First-principles data

Q: What does hybrid DFT (HSE06) give for Ca$_{2}$BeN$_{2}$ (I4/mmm)?
A: The calculated minimum direct band gap is 2.08 eV.

Q: What does hybrid DFT (HSE06) give for Ge(TeO$_{3}$)$_{2}$ (P2$_{1}$/c)?
A: The calculated minimum direct band gap is 5.38 eV.

Task: estimate the hybrid DFT (HSE06) result for KTl$_{2}$(CO$_{3}$)Cl (P6$_{3}$/mmc).
Answer: calculated minimum direct band gap 3.81 eV

Q: What does r2SCAN+rVV10 give for KFeCl4 (F-43m)?
A: The calculated minimum direct band gap is 2.81 eV.

Task: estimate the hybrid DFT (HSE06) result for Nd$_{2}$O$_{2}$(O$_{2}$) (C2/m) (remark: 4f levels left out).
Answer: calculated minimum direct band gap 5.48 eV

Task: estimate the DFT (r2SCAN) result for Rb$_{3}$La$_{2}$Ta$_{3}$O$_{12}$ (R3m).
Answer: calculated minimum direct band gap 4.19 eV

Q: What does hybrid DFT (HSE06) give for Ca$_{2}$H$_{3}$Br (P$\bar{3}$m1)?
A: The calculated minimum direct band gap is 2.84 eV.

Q: What does hybrid DFT (HSE06) give for K3NaPd2Te4 (Pmm2)?
A: The calculated minimum direct band gap is 1.69 eV.

Q: What does hybrid DFT (HSE06) give for AlHfO2N (Pnma)?
A: The calculated minimum direct band gap is 5.43 eV, the mass density is 8.57 g cm⁻³ and the decomposition energy (negative if stable) is 163 meV/atom.

Task: estimate the hybrid DFT (HSE06) result for BaBe$_{2}$N$_{2}$ (P4/mbm).
Answer: calculated minimum direct band gap 1.47 eV

Q: What does DFT (r2SCAN) give for CuSe$_{2}$O$_{5}$ (C2/c)?
A: The calculated minimum direct band gap is 1.58 eV.

Task: estimate the hybrid DFT (HSE06) result for thallium cobalt iron telluride (Tl2CoFeTe4) (I-42m).
Answer: calculated minimum direct band gap 0.21 eV